Relaxed structures from a DFT study of an ordered monolayer of the carboxylic acid C13H23F3O2 (R-COOH → RCOO* + ½ H2, R = 12,12,12-trifluorododecyl) on bare Co(0001)

They can include metastable forms, forms that only their symmetry keeps from distorting, and reference structures, such as a clean host or a free molecule. Many lattices were held, and may come from another functional. Learned potentials proposed many of the starting structures, and made any amorphous part.

A slab (13 C, 16 Co, 3 F, 22 H and 2 O atoms, net moment 26.8 μB), relaxed in rev-vdW-DF2 with the first 8 atoms held:
56
Lattice="2.4633 4.2666 0 -4.9267 0 0 0 0 42" pbc="T T F"
Co -2.463 1.422 1
Co 0 1.422 1
Co -1.232 3.555 1
Co 1.232 3.555 1
Co -3.695 0.711 3.001
Co -1.232 0.711 3.001
Co -2.463 2.844 3.001
Co 0 2.844 3.001
Co -2.479 1.41 5.026
Co 1.221 3.548 5.021
Co -1.218 3.559 5.037
Co 0.008 1.428 5.052
Co -1.241 0.714 6.922
Co -2.453 2.839 6.907
Co -3.713 0.695 7.046
Co 0.011 2.847 7.033
O -3.83 0.765 9.015
O 0.37 2.902 8.968
C 0.853 1.888 9.574
C -3.696 2.035 11.031
H -2.594 1.935 11.066
H 1.143 4.184 11.052
H -4.087 1.157 11.576
C 0.803 3.343 11.683
H -0.302 3.409 11.696
H -2.458 3.411 13.057
C 1.363 3.484 13.097
H -1.173 1.378 13.165
H 1.032 2.628 13.718
C -1.487 0.52 13.791
H -2.591 0.587 13.862
H 0.227 0.594 15.107
C -0.876 0.66 15.185
H -0.95 2.821 15.273
H 1.279 4.064 15.808
C -1.251 1.957 15.897
H -2.354 2.021 15.986
H 0.482 2.025 17.19
C -0.621 2.085 17.283
H -0.698 4.246 17.407
H -0.916 1.213 17.9
C -0.996 3.37 18.017
H -2.099 3.429 18.109
H 0.738 3.432 19.315
C -0.366 3.468 19.406
H -2.918 1.359 19.617
H -0.649 2.578 19.998
H -4.338 0.501 20.239
C -3.237 0.458 20.174
H -1.538 0.506 21.545
C -2.636 0.472 21.582
F -2.705 2.839 21.848
H -0.452 3.829 22.133
C -3.07 1.635 22.421
F 0.491 1.687 22.583
F -2.526 1.62 23.665

A slab (13 C, 16 Co, 3 F, 22 H and 2 O atoms, net moment 26.6 μB), relaxed in rev-vdW-DF2 with the first 8 atoms held:
56
Lattice="-4.9267 0 0 0 -4.2666 0 0 0 42" pbc="T T F"
Co -2.463 -2.844 1
Co 0 -2.844 1
Co -3.695 -0.711 1
Co -1.232 -0.711 1
Co -3.695 -3.555 3.001
Co -1.232 -3.555 3.001
Co -2.463 -1.422 3.001
Co 0 -1.422 3.001
Co -2.445 -2.852 5.018
Co -3.702 -0.717 5.014
Co -1.21 -0.693 5.048
Co -0.017 -2.832 5.053
Co -3.693 -3.56 6.909
Co -2.455 -1.418 6.908
Co -4.889 -1.423 7.024
Co -1.26 -3.551 7.056
O -1.335 -3.328 9.028
O -4.749 -1.648 8.965
C -0.603 -2.445 9.592
C -0.698 -2.278 11.09
H -1.473 -1.504 11.25
H -3.9 -0.992 11.177
H -1.087 -3.212 11.53
H -3.58 -2.657 11.68
C -4.319 -1.837 11.752
C -4.512 -1.428 13.211
H -0.326 -0.606 13.261
H -2.762 -0.164 13.297
H -0.028 -2.268 13.783
H -2.491 -1.811 13.885
C -3.221 -0.979 13.892
H -4.158 -3.926 15.325
C -3.433 -0.496 15.326
H -1.668 -3.515 15.426
H -3.906 -1.304 15.918
H -1.429 -0.888 16.044
C -2.15 -0.049 16.023
C -2.389 -3.81 17.445
H -3.11 -2.97 17.417
H -0.632 -2.554 17.589
H -2.881 -0.343 18.036
H -0.398 -4.196 18.202
C -1.123 -3.36 18.17
C -1.405 -2.87 19.589
H -2.138 -2.041 19.55
H -4.614 -1.571 19.787
H -1.899 -3.679 20.161
C -0.159 -2.403 20.341
H -4.344 -3.217 20.382
H -1.244 -1.114 21.707
C -0.516 -1.937 21.754
F -3.486 -0.571 21.827
H -0.991 -2.742 22.339
C -4.284 -1.429 22.569
F -3.451 -2.406 23.023
F -4.705 -0.728 23.659

A slab (13 C, 16 Co, 3 F, 22 H and 2 O atoms, net moment 26.8 μB), relaxed in rev-vdW-DF2 with the first 8 atoms held:
56
Lattice="2.4633 4.2666 0 -4.9267 0 0 0 0 42" pbc="T T F"
Co -2.463 1.422 1
Co 0 1.422 1
Co -1.232 3.555 1
Co 1.232 3.555 1
Co -3.695 0.711 3.001
Co -1.232 0.711 3.001
Co -2.463 2.844 3.001
Co 0 2.844 3.001
Co -2.467 1.417 5.017
Co 0.007 1.43 5.041
Co 1.221 3.544 5.035
Co -1.231 3.563 5.04
Co -1.202 0.697 6.915
Co -2.447 2.84 6.944
Co -3.689 0.739 7.004
Co -0.024 2.86 7.037
O -2.944 1.557 8.712
O 0.206 2.901 9.067
C 1.312 2.408 9.438
H -0.704 0.66 10.607
H -1.893 2.75 10.602
C -2.985 2.781 10.756
C 1.509 4.128 11.329
H 0.409 4.153 11.434
H -3.217 1.966 11.47
H -4.11 0.077 12.554
C -0.283 0.123 12.68
H -0.401 2.286 12.655
C -0.657 1.45 13.334
H 1.931 3.564 13.374
H -1.755 1.499 13.469
H -3.801 1.604 14.553
C 0.027 1.658 14.687
H -0.065 3.821 14.713
H -0.23 0.815 15.357
C -0.332 2.974 15.374
H -1.43 3.031 15.506
H 1.45 3.088 16.597
C 0.352 3.146 16.73
H -2.188 1.044 16.812
C -2.465 0.181 17.447
H 0.086 2.291 17.383
H -3.564 0.241 17.575
H -0.693 0.268 18.69
C -1.793 0.304 18.813
H -1.871 2.465 19.008
H 0.408 3.69 19.428
C -2.181 1.569 19.577
H -3.28 1.617 19.665
H -0.456 1.625 20.915
C -1.554 1.587 20.971
F -1.616 3.954 21.245
H -1.818 0.677 21.528
C -1.978 2.748 21.818
F 1.585 2.804 21.991
F -1.422 2.727 23.055

A slab (13 C, 20 Co, 3 F, 22 H and 2 O atoms, net moment 32.9 μB), relaxed in rev-vdW-DF2 with the first 10 atoms held:
60
Lattice="-6.1583 -2.1333 0 0 -4.2666 0 0 0 42" pbc="T T F"
Co -3.695 -4.978 1
Co -4.927 -2.844 1
Co -2.463 -2.844 1
Co 0 -2.844 1
Co -1.232 -0.711 1
Co -4.927 -5.689 3.001
Co -3.695 -3.555 3.001
Co -1.232 -3.555 3.001
Co -2.463 -1.422 3.001
Co 0 -1.422 3.001
Co -3.677 -4.987 5.034
Co -0.008 -2.855 5.027
Co -4.919 -2.849 5.006
Co -2.441 -2.832 5.054
Co -1.251 -0.701 5.064
Co -4.919 -5.693 6.931
Co -6.135 -3.563 6.917
Co -3.71 -3.557 6.931
Co -1.202 -3.557 7.038
Co -2.493 -1.425 7.059
O -0.973 -3.842 8.97
O -2.462 -1.278 9.024
C -1.629 -4.755 9.585
H -5.925 -4.274 10.641
H -5.332 -2.612 10.808
C -1.321 -0.682 11.046
C -6.046 -3.344 11.228
H -2.048 -1.389 11.472
H -1.427 -3.98 11.567
H -4.168 -5.051 12.345
H -3.588 -3.395 12.564
C -5.735 -3.607 12.699
C -4.324 -4.132 12.943
H -0.307 -2.203 13.105
H -5.885 -2.676 13.281
H -2.488 -1.619 14.097
H -1.896 -4.237 14.343
C -4.051 -4.425 14.417
C -2.652 -4.967 14.695
H -4.801 -5.153 14.787
H -4.21 -3.502 15.01
H -0.846 -2.472 15.867
H -0.255 -0.829 16.142
C -2.414 -1.011 16.171
H -3.173 -1.74 16.519
C -1.02 -1.56 16.472
H -2.584 -4.361 16.772
H -5.459 -5.527 17.704
H -4.817 -3.901 17.972
C -0.827 -1.884 17.952
C -5.612 -4.599 18.282
H -1.606 -2.599 18.272
H -1.002 -0.971 18.552
F -3.814 -2.258 19.307
C -5.494 -4.907 19.778
H -0.119 -3.491 20.078
C -4.176 -5.521 20.175
F -3.128 -4.645 20.182
H -5.634 -4.004 20.392
F -4.226 -1.812 21.424

A slab (13 C, 20 Co, 3 F, 22 H and 2 O atoms, net moment 32.9 μB), relaxed in rev-vdW-DF2 with the first 10 atoms held:
60
Lattice="-6.1583 -2.1333 0 0 -4.2666 0 0 0 42" pbc="T T F"
Co -3.695 -4.978 1
Co -4.927 -2.844 1
Co -2.463 -2.844 1
Co 0 -2.844 1
Co -1.232 -0.711 1
Co -4.927 -5.689 3.001
Co -3.695 -3.555 3.001
Co -1.232 -3.555 3.001
Co -2.463 -1.422 3.001
Co 0 -1.422 3.001
Co -6.147 -4.985 5.007
Co -4.904 -2.857 5.035
Co -1.237 -0.724 5.031
Co -3.666 -4.967 5.06
Co -2.478 -2.835 5.07
Co -4.935 -5.694 6.931
Co -6.144 -3.565 6.933
Co -1.202 -3.567 6.921
Co -3.717 -3.562 7.066
Co -2.425 -1.429 7.054
O -3.711 -3.415 9.029
O -2.219 -1.717 8.997
C -2.896 -2.618 9.605
H -1.09 -4.264 10.736
H -0.486 -2.611 10.945
C -2.645 -2.793 11.082
C -1.227 -3.338 11.326
H -3.4 -3.486 11.486
H -2.763 -1.817 11.587
H -5.585 -2.957 12.493
H -4.983 -5.58 12.745
C -0.98 -3.621 12.807
C -5.744 -2.04 13.093
H -1.738 -4.341 13.175
H -1.137 -2.693 13.393
H -3.968 -3.833 14.267
H -3.355 -2.196 14.539
C -5.514 -2.352 14.572
C -4.128 -2.918 14.871
H -0.126 -0.938 14.915
H -5.673 -5.699 15.17
H -2.381 -4.741 16.052
C -3.917 -3.245 16.349
H -1.754 -3.113 16.335
H -4.696 -3.96 16.68
C -2.538 -3.827 16.657
H -4.074 -2.331 16.955
H -0.867 -1.438 17.883
C -2.355 -4.159 18.137
H -0.184 -4.095 18.158
H -3.153 -4.855 18.455
C -0.996 -0.508 18.465
H -2.508 -3.243 18.739
F -5.339 -4.555 19.462
C -0.881 -0.827 19.958
H -1.669 -1.542 20.253
C -5.722 -3.579 20.353
F -4.681 -2.695 20.402
H -1.019 -4.194 20.579
F -5.786 -4.175 21.583

A slab (13 C, 20 Co, 3 F, 22 H and 2 O atoms, net moment 32.9 μB), relaxed in rev-vdW-DF2 with the first 10 atoms held:
60
Lattice="-6.1583 -2.1333 0 0 -4.2666 0 0 0 42" pbc="T T F"
Co -3.695 -4.978 1
Co -4.927 -2.844 1
Co -2.463 -2.844 1
Co 0 -2.844 1
Co -1.232 -0.711 1
Co -4.927 -5.689 3.001
Co -3.695 -3.555 3.001
Co -1.232 -3.555 3.001
Co -2.463 -1.422 3.001
Co 0 -1.422 3.001
Co -3.704 -4.988 5.029
Co -2.456 -2.849 5.005
Co -1.213 -0.722 5.031
Co -6.133 -4.965 5.056
Co -4.944 -2.833 5.066
Co -3.673 -3.564 6.918
Co -1.248 -3.557 6.924
Co -2.458 -1.427 6.929
Co -4.894 -5.691 7.053
Co -0.03 -1.423 7.053
O -4.73 -1.685 9.002
O -0.052 -1.261 9.013
C -5.413 -2.587 9.6
H -3.609 -4.207 10.808
H -3.041 -2.535 10.962
C -5.195 -2.751 11.084
C -3.771 -3.263 11.363
H -5.945 -3.458 11.474
H -5.343 -6.043 11.582
H -1.935 -4.926 12.65
H -1.384 -3.251 12.793
C -3.533 -3.48 12.856
H -4.274 -4.206 13.248
C -2.126 -3.975 13.185
H -3.723 -2.534 13.4
H -0.291 -1.345 14.555
H -5.915 -6.061 14.653
C -1.907 -4.172 14.684
H -2.651 -4.899 15.07
C -0.502 -0.378 15.053
H -2.118 -3.219 15.209
H -4.843 -4.095 16.544
H -4.313 -2.406 16.531
C -0.306 -0.519 16.562
H -0.535 -3.816 17.048
C -5.061 -3.096 16.973
H -1.049 -1.238 16.965
C -4.89 -3.129 18.491
H -2.734 -2.896 18.481
H -3.272 -4.578 18.622
H -5.646 -3.804 18.935
H -5.117 -2.125 18.898
C -3.493 -3.546 18.953
F -0.974 -3.233 20.321
C -3.373 -3.439 20.475
H -3.589 -2.413 20.804
F -1.785 -0.888 20.944
H -4.102 -4.098 20.978
C -2.012 -3.806 21.015
F -1.867 -3.453 22.323

A slab (13 C, 24 Co, 3 F, 22 H and 2 O atoms, net moment 39.8 μB), relaxed in rev-vdW-DF2 with the first 12 atoms held:
64
Lattice="-1.2317 6.3999 0 -4.9267 0 0 0 0 42" pbc="T T F"
Co -4.927 1.422 1
Co -2.463 1.422 1
Co -3.695 3.555 1
Co -1.232 3.555 1
Co -4.927 5.689 1
Co -2.463 5.689 1
Co -3.695 0.711 3.001
Co -1.232 0.711 3.001
Co -4.927 2.844 3.001
Co -2.463 2.844 3.001
Co -3.695 4.978 3.001
Co -1.232 4.978 3.001
Co -4.908 1.419 5.039
Co -2.473 1.415 5.028
Co -3.695 3.559 5.02
Co -1.227 3.568 5.036
Co -2.448 5.676 5.037
Co -4.94 5.7 5.075
Co -1.241 0.728 6.915
Co -4.931 2.849 6.948
Co -2.465 2.847 6.939
Co -3.698 4.967 6.943
Co -3.676 0.729 7.081
Co -1.245 4.965 7.071
O -3.838 0.674 9.05
O -1.461 5.235 9.007
C -5.903 6.266 9.592
H -1.579 1.711 10.104
H -5.054 2.374 10.879
C -0.267 0.204 10.964
C -0.911 1.601 10.981
H -2.235 5.838 11.246
H -2.874 3.459 11.444
H -4.365 0.166 11.693
H -2.542 1.067 12.282
C -1.727 1.814 12.252
C -2.321 3.213 12.373
H -1.5 3.951 12.444
H -4.326 5.075 12.849
H -1.1 1.606 13.143
H -4.086 2.638 13.479
C -3.246 3.352 13.58
C -3.802 4.76 13.774
H -2.964 5.473 13.904
H -4.591 0.238 14.317
H -2.705 3.049 14.498
H -5.608 4.181 14.814
C -4.752 4.868 14.965
C -5.276 6.281 15.212
H -3.191 0.577 15.338
H -1.146 1.728 15.868
H -4.237 4.51 15.875
H -2.115 5.668 16.298
C -1.262 6.358 16.434
C -0.551 1.364 16.725
H -4.634 2.064 16.84
F -2.611 3.348 17.349
H -5.643 5.977 17.319
H -2.302 0.743 17.873
C -1.41 1.382 17.992
C -1.893 2.756 18.368
F -0.869 3.615 18.659
H -0.844 0.996 18.856
F -2.718 2.734 19.457

A slab (13 C, 24 Co, 3 F, 22 H and 2 O atoms, net moment 39.3 μB), relaxed in rev-vdW-DF2 with the first 12 atoms held:
64
Lattice="-7.39 0 0 0 -4.2666 0 0 0 42" pbc="T T F"
Co -4.927 -2.844 1
Co -2.463 -2.844 1
Co 0 -2.844 1
Co -6.158 -0.711 1
Co -3.695 -0.711 1
Co -1.232 -0.711 1
Co -6.158 -3.555 3.001
Co -3.695 -3.555 3.001
Co -1.232 -3.555 3.001
Co -4.927 -1.422 3.001
Co -2.463 -1.422 3.001
Co 0 -1.422 3.001
Co -7.374 -2.859 5.041
Co -2.46 -2.854 5.015
Co -3.707 -0.728 5.036
Co -1.227 -0.721 5.023
Co -4.949 -2.84 5.071
Co -6.141 -0.704 5.06
Co -3.663 -3.568 6.926
Co -0.018 -1.431 6.947
Co -1.245 -3.563 6.953
Co -4.895 -1.432 7.046
Co -2.433 -1.43 6.951
Co -6.191 -3.566 7.075
O -6.106 -3.452 9.045
O -4.618 -1.753 8.973
C -5.243 -2.687 9.593
H -3.303 -0.066 10.369
H -2.722 -2.68 10.64
C -3.385 -3.464 11.049
C -4.838 -2.95 11.021
H -5.525 -3.696 11.452
H -4.919 -2.016 11.605
H -1.388 -0.974 11.79
H -0.808 -3.597 12.077
C -2.925 -3.862 12.449
C -1.484 -0.111 12.479
H -3.599 -0.379 12.851
H -3.02 -2.997 13.135
H -6.902 -1.937 13.264
H -6.294 -0.295 13.53
C -6.989 -1.058 13.934
C -1.029 -0.519 13.879
H -1.72 -1.289 14.279
H -1.117 -3.918 14.562
H -5.039 -2.892 14.792
H -4.416 -1.253 15.035
C -6.554 -1.443 15.347
C -5.133 -1.997 15.438
H -7.26 -2.192 15.757
H -6.645 -0.56 16.008
H -3.24 -3.829 16.357
H -2.59 -2.203 16.617
C -4.741 -2.359 16.871
C -3.328 -2.932 16.994
H -5.47 -3.088 17.273
H -4.837 -1.461 17.512
F -1.283 -0.495 17.646
C -3.003 -3.306 18.443
C -1.618 -3.875 18.64
F -0.63 -2.934 18.646
H -3.716 -4.067 18.804
H -3.092 -2.438 19.116
F -1.519 -0.288 19.828

A slab (13 C, 24 Co, 3 F, 22 H and 2 O atoms, net moment 39.8 μB), relaxed in rev-vdW-DF2 with the first 12 atoms held:
64
Lattice="-1.2317 6.3999 0 -4.9267 0 0 0 0 42" pbc="T T F"
Co -4.927 1.422 1
Co -2.463 1.422 1
Co -3.695 3.555 1
Co -1.232 3.555 1
Co -4.927 5.689 1
Co -2.463 5.689 1
Co -3.695 0.711 3.001
Co -1.232 0.711 3.001
Co -4.927 2.844 3.001
Co -2.463 2.844 3.001
Co -3.695 4.978 3.001
Co -1.232 4.978 3.001
Co -4.919 1.419 5.032
Co -2.468 1.404 5.034
Co -3.692 3.556 5.017
Co -1.23 3.568 5.035
Co -4.936 5.693 5.062
Co -2.447 5.685 5.057
Co -4.921 2.861 6.942
Co -2.479 2.852 6.941
Co -3.696 4.986 6.946
Co -3.709 0.71 7.035
Co -1.251 0.745 6.962
Co -1.226 4.937 7.072
O -4.839 0.966 8.72
O -1.402 5.15 9.09
C -1.663 6.361 9.379
H -2.355 1.997 9.627
H -3.471 5.977 10.389
C -1.386 0.272 10.504
C -1.87 1.717 10.584
H -1.014 2.404 10.701
H -3.906 3.618 10.936
H -2.125 6.37 11.448
H -3.713 1.205 11.591
C -2.861 1.898 11.73
C -3.388 3.323 11.871
H -2.533 4.016 11.978
H -5.34 5.247 12.336
H -2.383 1.594 12.684
H -5.195 2.798 12.944
C -4.331 3.48 13.063
C -4.838 4.906 13.263
H -3.976 5.586 13.408
H -0.63 0.459 13.82
H -3.814 3.15 13.986
H -1.747 4.385 14.286
C -5.793 5.036 14.45
C -0.105 0.066 14.713
H -4.153 0.725 14.856
H -2.083 1.966 15.369
H -5.298 4.648 15.359
H -3.127 5.898 15.786
C -1.022 0.161 15.931
C -1.503 1.58 16.227
H -0.64 2.255 16.349
F -3.547 3.591 16.829
H -1.724 6.159 16.816
H -3.267 0.994 17.375
C -2.365 1.621 17.491
C -2.828 3.006 17.851
F -1.788 3.854 18.122
H -1.807 1.234 18.36
F -3.643 3.012 18.947
